- AgCu2O4 (I41/a, No. 88): r2SCAN meta-GGA calculated density 6.65 g/cm³, decomposition energy (negative if stable) 59 meV per atom, atomization energy per atom 3.60 eV/atom, D(EF) 0.13 per eV per atom
- Ni3TiO5 (P21/c, No. 14): r2SCAN+U maximum local moment m_max 1.68 μB, magnetization 0.00 T, lowest energy among non-FM spin configurations, referenced to FM -41 meV per magnetic atom
- Zn2NiO3 (P-3m1, No. 164): HSE06 hybrid DFT theoretical minimum vertical gap between the valence and conduction bands 3.02 eV, calculated density 6.88 g/cm³, decomposition energy (negative if stable) 96 meV per atom
- LaCr3As3 (P63/mmc, No. 194): r2SCAN+rVV10 E_form -0.57 eV/atom
- LaPdSb (F-43m): r2SCAN meta-GGA e33,max 0.27 C/m², highest longitudinal piezoelectric charge constant 4.7 pC/N, maximum longitudinal piezoelectric voltage coefficient 27.5 mV m/N, maximum shear piezoelectric coefficient 8.1 pC/N, hydrostatic piezoelectric coefficient dh 0.0 pC/N, maximum thickness-extensional electromechanical coupling k_t² 0.4 %
- Ti4Mn2InSn (P-4m2, No. 115), (112) surface plane: r2SCAN meta-GGA γ_surf 1.43 J m-2
- AgBS2 (I-42d): r2SCANh E_form -0.35 eV/atom
- TbMgPb (I4/mmm): HSE06 hybrid DFT (remark: 4f levels left out) theoretical bandgap energy 0.00 eV
- ScIn5S4 (P21/m, No. 11): r2SCAN+rVV10 E_form -0.85 eV/atom
- Ag2CrCO2F6 (P-1, No. 2): r2SCAN meta-GGA theoretical bandgap energy 0.34 eV
- KLi3ThO4 (Pnma): r2SCAN meta-GGA E_form -2.52 eV/atom
- Cu2CSe3 (P1, No. 1): r2SCAN+rVV10 calculated density 5.39 g/cm³, decomposition energy (negative if stable) 83 meV per atom, atomization energy per atom 4.07 eV/atom, D(EF) 0.32 per eV per atom
- Au2UTe6 (P21/m): r2SCAN+rVV10 volume 29.0 Å3/atom
- Cs2Au2Hg (I4/mmm, No. 139): r2SCAN meta-GGA calculated density 6.08 g/cm³, decomposition energy (negative if stable) 136 meV per atom, atomization energy per atom 1.93 eV/atom
- LiAt (Fm-3m, No. 225): r2SCAN+rVV10 modulus of rigidity 13 GPa, modulus of elasticity in tension 33 GPa
- TaMo2C2 (R-3m, No. 166): r2SCAN meta-GGA modulus of rigidity 113.3 GPa, modulus of elasticity in tension 302 GPa